| compound | symmetry | system | functional | remark | result |
|---|---|---|---|---|---|
| Cd6S5Te | R3 | at 1.5 GPa | r²SCAN | - | calculated E_g (direct) 1.433 eV |
| La1 Se1 Te1 Tl1 | R3m, no. 160 | - | TPSS | - | electron effective mass 1.01 m_0 |
| Ba2ZrS2Te2 | I4/mmm | +3% uniaxial strain along [001] | r²SCAN | - | strain energy E_s 5.479 meV per atom; applied uniaxial stress (σ > 0 for tension) 1.790 GPa |
| intermetallic Co₃Sn₂Pd₂Ni | P4̄m2, no. 115 | - | MACE-MPA-0 (machine-learned potential) | doubtful: it relaxed to a cell whose proportions differ from the given one's by over 8% | compression modulus 137 GPa |
| Co3Ni2Cu2 | C2/m | - | MACE-MPA-0 (machine-learned potential) | - | compression modulus 182 GPa |
| iridium cobalt nickel silicide IrCo₂Ni₂Si₁₀ | R3m, no. 160 | - | MACE-MPA-0 (machine-learned potential) | - | E_f -0.4 eV per atom |
| Ta5Ni | P63/mmc | - | DFT-LDA | - | DOS within ~0.4 eV of E_F 0.926 states/eV per atom |
| carbon bisulfide | C2/c, no. 15 | - | rVV10 | - | compression modulus 8 GPa |
| C1 Ge1 Sn1 | P3̄m1, no. 164 | - | r²SCAN+rVV10 | - | ρ 6.168 g cm⁻³; mean nearest-neighbor separation 2.074 Å; unit-cell edge length a 3.697 Å; cell length c 9.249 Å; average distance from the Sn site to its 3 nearest neighbors 2.251 Å |
| intermetallic ZrIrCo₄ | F4̄3m, no. 216 | ε_[001] = +0.5%, uniaxial | HSE | - | magnetic moment 1.4 Bohr magnetons per atom |
| ordered BaIn₂.₅Al₁.₅ | P4̄m2, no. 115 | +1.5% (001) biaxial strain, out-of-plane dimension fixed | GGA-PBEsol | - | strain energy E_s 3.530 meV per atom; mean in-plane stress (negative in compression) 1.417 GPa |
| intermetallic CaPd₄In₂Sn | R3̄m, no. 166 | - | HSE | - | E_f -0.8 eV per atom |